compound & space group & case & functional & remark & result \\
\hline
rhombohedral barium titanate & - & hydrogen in an interstitial position & HSE06 & a lower state may be missing; not checked against measurements & emission width at 300 K (hole capture at charge 0) 0.63 eV \\
aluminum nitride (AlN) & P6$_{3}$mc & 1/3[$\bar{1}$2$\bar{1}$0](10$\bar{1}$0) slip, slip between the closely spaced atomic planes, d = 0.90 Å & HSE06 on r²SCAN geometries & not checked against measurements & unstable stacking fault energy (also relaxed sideways) 3858 mJ/m² \\
InGaZnO$_{4}$ in the amorphous state & - & O atom (bonded to 1 In, 1 Ga and 1 Zn; 2.97 Å from the defect) at an O vacancy holding one H (charge -1; as H on metal; the missing O was bonded to 2 Ga and 2 Zn; nearest metals Zn at 2.0 Å, Ga at 2.0 Å, Zn at 2.0 Å, Ga at 2.4 Å and Zn at 3.3 Å) & r2SCAN & not checked against measurements; a learned potential made the glass; metals trap two of the electrons, and in HSE06 such forms are almost never as stable as charge +1; without the cell's charged background, about 0.2 eV higher per unit of positive charge; with the core hole its sign may differ & initial-state O 1s binding-energy shift (relative to its element's mean in the defect-free film) -0.11 eV; initial-state O 1s binding-energy shift (relative to the same atom without the defect) -0.20 eV \\
Si dangling bond (backed by three N) with added H near the interface of SiO2 on Si3N4 (model 2) & - & at a depth of 5.4 Å in amorphous Si$_{3}$N$_{4}$ from interface 1 & HISS & one site in one model; a lower structure may be missing; not checked against measurements & binding energy (positive if bound) relative to a free H atom (charge 0 before and after) 3.76 eV; binding energy (positive if bound) relative to a free H atom (Fermi level at the VBM of amorphous Si3N4) 1.50 eV \\
dissociative electron capture by gaseous CCl$_{2}$Br to give CCl$_{2}$ + Br⁻ & - & - & r²SCAN-D4//ωB97X-D3(BJ) & not checked against measurements & thermochemical threshold energy at 0 K -0.88 eV \\
RuO$_{2}$(110)/BaTiO$_{3}$(001)/RuO$_{2}$(110) capacitor (P4mm film, O-terminated electrodes) under short-circuit conditions & - & 11 cation planes thick, ending in BaO, rutile RuO2 strained to fit the film, single domain, planes counted from the interface that the polarization points away from & r²SCAN+rVV10 & not checked against measurements; an interface reacted & out-of-plane polar cation-anion offset in cation plane 7 0.09 Å; out-of-plane polar cation-anion offset in cation plane 8 0.09 Å; out-of-plane polar cation-anion offset in cation plane 9 0.12 Å; out-of-plane polar cation-anion offset in cation plane 10 0.05 Å; out-of-plane polar cation-anion offset in cation plane 11 -0.01 Å \\
Sn(tBu)(NMe2)3 adsorbed on hydroxylated α-Al2O3(0001), with 15.3 bridging OH per nm² & - & associative (non-dissociative) adsorption at 0.73 nm⁻² & HSE06-D3//r²SCAN+rVV10 & not checked against measurements & adsorption energy (negative if bound) -1.19 eV \\
ZnO (space group P63mc) doped with 1.2×10²¹ cm⁻³ Ga (2.78% of the Zn sublattice) & - & periodic charge-neutral doping, pristine r2SCAN lattice constants, SOC not included & r2SCAN & the same calculation in HSE06 missed its lab check & optical effective mass along c (undoped host with as many electrons in rigid bands) 0.457 m_e; optical effective mass perpendicular to c (undoped host with as many electrons in rigid bands) 0.477 m_e \\
Al(CH$_{3}$)$_{3}$* → Al(CH$_{3}$)$_{2}$* + CH$_{3}$* on Mo(110) precovered with 7.1 F atoms/nm² & - & A = 1.12 nm² & optB88-vdW//rev-vdW-DF2 & the same calculation in rev-vdW-DF2 missed its lab check on clean surfaces' barriers; the layer rearranges into a higher form than its reference, and a lower one may exist; no saddle, as the path falls straight to the products & energy of the proposed path's top above the adsorbed reactant 0.07 eV; energy of the proposed path's top relative to the gas-phase reactant -1.28 eV \\
Si-N bond scission by aqueous HF in Si(NH$_{2}$)$_{2}$F-NHSiH$_{3}$ (a model cluster for Si3N4) & - & explicit solvation by 2 further H2O, 1 mol dm⁻³ etchant, by an associative mechanism & PBE0-D3(BJ)/SMD//B3LYP-D4 & this method missed its lab check; the vibrations don't confirm a saddle & Gibbs energy of the fifth transition state relative to the separated reactants (Si-N breaks, 25 °C) -27.2 kJ/mol \\
free pair of neutral vanadium and niobium atoms & - & sign convention: + for a positive Nb end, state: lowest found & scalar-relativistic r²SCAN & - & dipole moment (0.6 Å apart) -5.48 D; dipole moment (0.7 Å apart) -3.80 D; dipole moment (0.8 Å apart) -1.25 D; dipole moment (0.9 Å apart) 0.38 D; dipole moment (1 Å apart) 0.73 D; dipole moment (1.1 Å apart) 0.49 D \\
amorphous indium gallium zinc oxide with an atomic ratio of In:Ga:Zn = 5:1:6 & - & O atom (bonded to 2 In and 2 Zn; 2.79 Å from the defect) at interstitial H (charge -1; as H on metal; nearest metals Zn at 1.9 Å, In at 2.0 Å, In at 2.2 Å, Zn at 3.2 Å and Ga at 3.3 Å) & LAK on r²SCAN geometries & such values missed their lab check; a learned potential made the glass; usually not the lowest form at this charge & quadrupole coupling C_Q of ¹⁷O 2.17 MHz \\